formula; symmetry; system; functional; remark; result
Ir(111) with a quarter monolayer of O adsorbed at fcc hollows in a (2×2) pattern; -; "Cl atom (bonded to Ta, and to Ir of the surface; one of 2 alike) of intact adsorbed TaCl5, areal coverage of 0.98 per square nanometer"; r2SCAN on r2SCAN+rVV10 geometries; "at best metastable, as a reacted form is lower; a bond of the surface opens"; "Bader charge on Cl in the ground state -0.46 e; QTAIM charge of Cl in the presence of the core hole, including the hole's charge 0.03 e; Bader electron gain ΔN of the adsorbate in response to core ionization (overestimates the transferred charge) 0.58; peak-to-peak variation of the initial-state chlorine 2p3/2 shift among like atoms 0.07 eV"
clean Ru(0001); -; Cl atom (bonded to H, and to Ru of the surface) of intact adsorbed HCl, areal coverage of 0.99 per square nanometer; r2SCAN on r2SCAN+rVV10 geometries; at best metastable, as a reacted form is lower; "Bader charge on Cl in the ground state -0.33 e; QTAIM charge of Cl in the presence of the core hole, including the hole's charge 0.07 e; Bader electron gain ΔN of the adsorbate in response to core ionization (overestimates the transferred charge) 0.62"
α-cristobalite SiO₂(101) surface with 4.9 single silanol groups per nm²; -; "Cl atom (bonded to Zn; accepting an H bond from O; one of 2 alike) of intact adsorbed ZnCl2, areal coverage of 0.61 per square nanometer"; r2SCAN on r2SCAN+rVV10 geometries; -; "Bader charge on Cl in the ground state -0.62 e; QTAIM charge of Cl in the presence of the core hole, including the hole's charge 0.10 e; Bader electron gain ΔN of the adsorbate in response to core ionization (overestimates the transferred charge) 0.14"
hydroxylated α-Al2O3(0001), with 15.3 bridging OH per nm²; -; "Cl atom (in Cl3Ti; bonded to Ti; accepting an H bond from O; Cl-Ti 2.27 Å; one of 2 alike) of the adsorbed product of the step O-H* + TiCl4 → O-TiCl3* + HCl, coverage 0.73 per nm²"; r2SCAN on r2SCAN+rVV10 geometries; the product may have lower forms; "Bader charge on Cl in the ground state -0.59 e; QTAIM charge of Cl in the presence of the core hole, including the hole's charge 0.07 e; Bader electron gain ΔN of the adsorbate in response to core ionization (overestimates the transferred charge) 0.23; peak-to-peak variation of the initial-state chlorine 2p3/2 shift among like atoms 0.05 eV"
clean Si(100)-p(2×2) with buckled dimers; -; "Cl atom (bonded to Si; one of 2 alike) of intact adsorbed SiCl2, areal coverage of 0.85 per square nanometer"; r2SCAN on r2SCAN+rVV10 geometries; at best metastable, as a reacted form is lower; "Bader charge on Cl in the ground state -0.74 e; QTAIM charge of Cl in the presence of the core hole, including the hole's charge -0.03 e; Bader electron gain ΔN of the adsorbate in response to core ionization (overestimates the transferred charge) 0.63"
clean (100) surface of MgO; -; Cl atom (bonded to Al, and to Mg of the surface) of intact adsorbed AlMe2Cl, areal coverage of 0.71 per square nanometer; r2SCAN on r2SCAN+rVV10 geometries; -; "Bader charge on Cl in the ground state -0.86 e; QTAIM charge of Cl in the presence of the core hole, including the hole's charge -0.04 e; Bader electron gain ΔN of the adsorbate in response to core ionization (overestimates the transferred charge) 0.11"
hydroxylated monoclinic HfO2(-111), with 2.3 terminal OH and 2.3 bridging OH per nm²; -; "Cl atom (in Cl5Si2; bonded to Si; one of 3 alike) of the adsorbed product of the step O-H* + Si2Cl6 → O-Si(SiCl3)Cl2* + HCl (SiCl3 = trichlorosilyl), coverage 0.76 per nm²"; r2SCAN on r2SCAN+rVV10 geometries; the product may have lower forms; "Bader charge on Cl in the ground state -0.74 e; QTAIM charge of Cl in the presence of the core hole, including the hole's charge 0.02 e; Bader electron gain ΔN of the adsorbate in response to core ionization (overestimates the transferred charge) 0.14"
bare (010) surface of NiSi (space group Pnma, b < a and b < c); -; "Cl atom (in Cl2Sn; bonded to Sn, and to 2 Ni of the surface) of reacted SnCl4 (split into Cl2Sn (on Ni and Si) and 2 × Cl (on Si)), areal coverage of 0.89 per square nanometer"; r2SCAN on r2SCAN+rVV10 geometries; "the thin slab distorts; the surface is metastable, as it has a lower form; other products may be lower"; "Bader charge on Cl in the ground state -0.60 e; QTAIM charge of Cl in the presence of the core hole, including the hole's charge -0.04 e; Bader electron gain ΔN of the adsorbate in response to core ionization (overestimates the transferred charge) 0.58"
β-Si₃N₄ (0001) facet functionalized with NH₂ at 6.0/nm² and NH at 6.0/nm²; -; "Cl atom (bonded to In; one of 3 alike) of intact adsorbed InCl3, areal coverage of 0.67 per square nanometer"; r2SCAN on r2SCAN+rVV10 geometries; -; "Bader charge on Cl in the ground state -0.63 e; QTAIM charge of Cl in the presence of the core hole, including the hole's charge 0.09 e; Bader electron gain ΔN of the adsorbate in response to core ionization (overestimates the transferred charge) 0.13; peak-to-peak variation of the initial-state chlorine 2p3/2 shift among like atoms 0.17 eV"
CoSi₂(111) (bare, Si-Co-Si termination); -; "Cl atom (in C2H6ClSi; bonded to Si) of reacted SiMe2Cl2 (split into C2H6ClSi (on Co) and Cl (on Co and Si)), areal coverage of 0.91 per square nanometer"; r2SCAN on r2SCAN+rVV10 geometries; other products may be lower; "Bader charge on Cl in the ground state -0.77 e; QTAIM charge of Cl in the presence of the core hole, including the hole's charge -0.05 e; Bader electron gain ΔN of the adsorbate in response to core ionization (overestimates the transferred charge) 0.51"
clean (110) surface of RuAl; -; Cl atom (bonded to Mo) of intact adsorbed MoCl5, areal coverage of 1.00 per square nanometer; r2SCAN on r2SCAN+rVV10 geometries; "at best metastable, as a reacted form is lower; a charge-transfer final state, so the main line may lie higher"; "QTAIM charge of Cl in the presence of the core hole, including the hole's charge 0.03 e; Bader electron gain ΔN of the adsorbate in response to core ionization (overestimates the transferred charge) 0.93"
AuAl₂ (gold dialuminide); Fm3̄m; V_Al–Cl complex, chlorine with 4 Au and 6 Al in its coordination shell; r²SCAN; -; "partial charge on chlorine from Bader analysis -0.55 e; volume of the Cl atom's Bader basin 20.9 Å3"
dimerized (100) surface of Si₀.₅Ge₀.₅ with (2×1) periodicity and one hydrogen atom adsorbed on each dimer atom; -; Cl atom (bonded to Si of the surface) of reacted Cl2 (split into Cl (on Ge) and Cl (on Si)), areal coverage of 0.82 per square nanometer; r2SCAN on r2SCAN+rVV10 geometries; "one random arrangement of the alloy; other products may be lower"; "Bader charge on Cl in the ground state -0.77 e; QTAIM charge of Cl in the presence of the core hole, including the hole's charge -0.02 e; Bader electron gain ΔN of the adsorbate in response to core ionization (overestimates the transferred charge) 0.23"
bare, unpassivated amorphous InGaZnO₄; -; "Cl atom (in Cl3Si; bonded to Si, and to Zn of the surface) of reacted SiCl4 (split into Cl3Si (on O and Zn) and Cl (on Ga)), areal coverage of 0.86 per square nanometer"; r2SCAN on r2SCAN+rVV10 geometries; "one small patch, and a learned potential made the glass; other products may be lower"; "Bader charge on Cl in the ground state -0.71 e; QTAIM charge of Cl in the presence of the core hole, including the hole's charge 0.00 e; Bader electron gain ΔN of the adsorbate in response to core ionization (overestimates the transferred charge) 0.19"
(111) surface of TiN with a full oxygen overlayer where the next nitrogen layer would lie and hydrogen on every third oxygen atom; -; "Cl atom (bonded to Ti; one of 4 alike) of intact adsorbed TiCl4, areal coverage of 1.08 per square nanometer"; r2SCAN on r2SCAN+rVV10 geometries; an idealized termination; "Bader charge on Cl in the ground state -0.53 e; QTAIM charge of Cl in the presence of the core hole, including the hole's charge 0.04 e; Bader electron gain ΔN of the adsorbate in response to core ionization (overestimates the transferred charge) 0.68; peak-to-peak variation of the initial-state chlorine 2p3/2 shift among like atoms 0.14 eV"
clean W(110); -; "Cl atom (bonded to 3 W of the surface; one of 3 alike) of reacted SiCl4 (split into ClSi (on W) and 3 × Cl (on W)), areal coverage of 0.88 per square nanometer"; r2SCAN on r2SCAN+rVV10 geometries; other products may be lower; "Bader charge on Cl in the ground state -0.62 e; QTAIM charge of Cl in the presence of the core hole, including the hole's charge -0.12 e; Bader electron gain ΔN of the adsorbate in response to core ionization (overestimates the transferred charge) 0.60; peak-to-peak variation of the initial-state chlorine 2p3/2 shift among like atoms 0.09 eV"